Simulation summary

cubic Mo (molybdenum) (space group Im3̄m, cubic), Si impurity on the (110) surface, unreconstructed, with the step along [1-11], on the vicinal (5 4 -1) surface with terraces 11.5 Å wide, one Si per 8.1 Å of step by r²SCAN+rVV10 on rescaled PBEsol geometries (remark: not checked against measurements) -> step binding energy (most stable step site vs. most stable terrace site, positive if the step is favored) 0.30 eV, ΔE_step per unit step length (Si, terrace → step) -36 meV/Å, log₁₀ of the step/terrace Boltzmann population ratio per site at 25 °C (lowest-energy site of each, dilute limit) 5.0, log₁₀ of the step/terrace Boltzmann population ratio per site at 200 °C (lowest-energy site of each, dilute limit) 3.2, log₁₀ of the step/terrace Boltzmann population ratio per site at 400 °C (lowest-energy site of each, dilute limit) 2.2
a-TiO₂ (4.1 OH/nm²), tetrakis(dimethylamido)titanium adsorbed on a full inhibitor layer of (dimethylamino)trimethylsilane (bound by SiMe3(NMe2) + H* → SiC3H9* + C2H7N; 3.4 per nm²), 1.46 nm² cell, gas at 10 Pa by transition-state theory on optB88-vdW//r²SCAN+rVV10 (remark: not checked against measurements; one patch of a glass that a learned potential made; with estimated vibrations) -> log10 of the equilibrium site occupancy (fraction of sites) by the intact molecule at 250 °C, neglecting reactions -7.0
amorphous In-Ga-Zn oxide (In:Ga:Zn = 1:1:2), O atom (neighbours Ga at 1.86 Å (which has 4 O), Zn at 2.06 Å (4 O), In at 2.12 Å (6 O), In at 2.23 Å (6 O)), defect-free, quenched sample 5 by LAK ΔSCF on r²SCAN geometries (remark: not checked against measurements; a learned potential made the glass) -> core-electron binding energy shift ΔCEBE of O 1s from the O mean in the defect-free film 0.45 eV
Mn_3 cluster on the clean distorted cubic TaN(100) surface, unreacted with the surface by DFT-PBEsol (remark: the same calculation in r2SCAN+rVV10 missed its lab check; a much lower form may have been missed; rests on an intact structure that is metastable against reacting with the surface; a soft, vacancy-free slab, unlike the real crystal) -> energy of the heaped or upright form less the flat-lying form 2.24 eV